First-principles data

Ca substituting for Cr (12-fold site) in Cr23C6 [Fm-3m] (1 in 23) was studied in revTPSS (remark: doubtful: it includes the strain energy of another functional's geometry), where its energy of substitution equals 2.81 eV.
Within LAK, Rb replacing Cs in CsKMgPb [P2_1/m, no. 11] (doped with 25% rubidium) is found to have a computed E_LUMO − E_HOMO of 0.108 eV.
The (010) surface of PbFe2HfO6 [Pmn2_1, no. 31] (11.1-Å-thick slab) was studied in r²SCAN+rVV10 (remark: not the ground state), where its E_vac − E_CBM equals 4.76 eV.
A neutral Te-on-As antisite defect in CuIn2AsTe2 [I-4m2, no. 119] (30-atom simulation cell) was studied in HSE06, where its computed widest DOS gap near the Fermi level E_F equals 0.563 eV and its computed E_LUMO − E_HOMO equals 0.000 eV.